First-principles data

Ni3Nb4 (space group P6/mmm) was studied in WC, where its N(E) within ~0.2 eV of E_F equals 1.054 states/eV per atom.
AlCuNiIr (space group Pmmm) was studied in r²SCAN, where its N(E) within ~0.2 eV of E_F equals 0.699 states/eV per atom and its ⟨v_F⟩ equals 3.465 10⁵ m/s.
InCaSrN (space group Cmcm) was studied in optB88-vdW, where its N(E) within ~0.2 eV of E_F equals 0.310 states/eV per atom.
Within HSE, Sn4AlCu3La2 (space group P-4m2) is found to have a N(E) within ~0.2 eV of E_F of 0.132 states/eV per atom.
ScPt5Sb (space group P4/mmm) (+2.4% uniaxial strain along [100]) was studied in HISS+SOC, where its N(E) within ~0.2 eV of E_F equals 0.095 states/eV per atom, its energy relative to the unstrained structure equals 5.136 meV per atom and its tension-positive uniaxial stress equals 4.222 GPa.
Within rev-vdW-DF2, VPd2 (space group Immm) (+2% biaxial strain in the (010) plane) is found to have a N(E) within ~0.2 eV of E_F of 0.866 states/eV per atom and a ⟨v_F⟩ of 3.742 10⁵ m/s.
Within HSE, Al (space group Fm-3m) is found to have a N(E) within ~0.2 eV of E_F of 0.349 states/eV per atom and a ⟨v_F⟩ of 15.95 10⁵ m/s.
Within TPSS, face-centered cubic Mo is found to have a N(E) within ~0.2 eV of E_F of 1.276 states/eV per atom and a ⟨v_F⟩ of 5.431 10⁵ m/s.
Within GGA-PBEsol, Ir6InAl (space group P4/mmm) is found to have a N(E) within ~0.2 eV of E_F of 1.025 states/eV per atom, a Hill shear modulus of 102.8 GPa, a VRH Young's modulus of 275.9 GPa, a C11 of 366.6 GPa, a C12 of 254.1 GPa and a C13 of 251.6 GPa.
Within MS-PBEl, V2Mo2C3 (space group R3m) (under 8 GPa pressure) is found to have a N(E) within ~0.2 eV of E_F of 0.556 states/eV per atom.
Within r²SCAN, AgPt5 (space group P4/mmm) (biaxial ε_∥ = +1.6%, (100) plane) is found to have a N(E) within ~0.2 eV of E_F of 1.340 states/eV per atom, an energy relative to the unstrained structure of 8.054 meV per atom and a mean in-plane stress (negative in compression) of 5.154 GPa.
Within AM05, CuCoLa2Mg (space group P4/mmm) is found to have a N(E) within ~0.2 eV of E_F of 0.669 states/eV per atom.
Within SCAN, TaS2 (space group R-3m) is found to have a N(E) within ~0.2 eV of E_F of 0.505 states/eV per atom.
Within GGA-PBEsol, CoVSi (space group P-62m) is found to have a N(E) within ~0.2 eV of E_F of 1.115 states/eV per atom, a largest atomic spin magnetic moment of 0.001 μB and a spin polarisation near the Fermi level of -4.56 %.
SnU (space group R-3m) (+2.4% strain along the [0001] axis, no transverse cell relaxation) was studied in GGA-PBEsol, where its N(E) within ~0.2 eV of E_F equals 2.184 states/eV per atom, its spin polarisation near the Fermi level equals 56.16 %, its largest atomic spin magnetic moment equals 1.805 μB, its energy relative to the unstrained structure equals 7.878 meV per atom and its tension-positive uniaxial stress equals 4.506 GPa.
Ga4CuNi2Pt (space group P4mm) was studied in r²SCAN, where its N(E) within ~0.2 eV of E_F equals 0.335 states/eV per atom.
Pt4Mg2B (space group Cmmm) (under 9 GPa pressure) was studied in GGA-PBEsol, where its N(E) within ~0.2 eV of E_F equals 0.288 states/eV per atom.
LaCoGe (space group P4/nmm) (-1.5% biaxial strain in the (001) plane) was studied in HSE, where its N(E) within ~0.2 eV of E_F equals 0.488 states/eV per atom, its spin polarisation near the Fermi level equals -6.71 % and its largest atomic spin magnetic moment equals 0.884 μB.
Zn2InSb2 (space group I4/mmm) (+2.4% biaxial strain in the (110) plane, other dimensions held) was studied in vdW-DF3-opt1, where its N(E) within ~0.2 eV of E_F equals 0.332 states/eV per atom, its energy relative to the unstrained structure equals 3.347 meV per atom and its mean in-plane stress (negative in compression) equals 1.491 GPa.
InCo2Mn (space group Fm-3m) was studied in GGA-PBEsol, where its N(E) within ~0.2 eV of E_F equals 0.808 states/eV per atom, its ⟨v_F⟩ equals 1.966 10⁵ m/s, its spin polarisation near the Fermi level equals 35.33 % and its largest atomic spin magnetic moment equals 2.774 μB.
PtCo2FeN (space group P4/mmm) (biaxial ε_∥ = -1%, (001) plane) was studied in DFT-LDA, where its N(E) within ~0.2 eV of E_F equals 0.983 states/eV per atom, its spin polarisation near the Fermi level equals -40.02 %, its largest atomic spin magnetic moment equals 2.366 μB, its energy relative to the unstrained structure equals 3.704 meV per atom and its mean in-plane stress (negative in compression) equals -5.763 GPa.
RbKNaAuF6 (space group F-43m) was studied in r²SCAN, where its N(E) within ~0.2 eV of E_F equals 0.921 states/eV per atom.
Within HLE17, Mg4Pd3In (space group P4/mmm) (-1.2% uniaxial strain along [001]) is found to have a N(E) within ~0.2 eV of E_F of 0.318 states/eV per atom.
GaRuCl6 (space group R-3) was studied in GGA-PBEsol, where its N(E) within ~0.2 eV of E_F equals 0.553 states/eV per atom, its spin polarisation near the Fermi level equals -57.80 % and its largest atomic spin magnetic moment equals 0.617 μB.